Task: estimate the r²SCAN+D3(BJ) result for monoclinic PdNb2Se2S4 [C2/m, No. 12].
Answer: formation energy from the elements -1.0 eV per atom

Task: estimate the DFT-PBEsol result for tetragonal Cu8Sb [I4/mmm, No. 139].
Answer: formation energy from the elements 0.0 eV per atom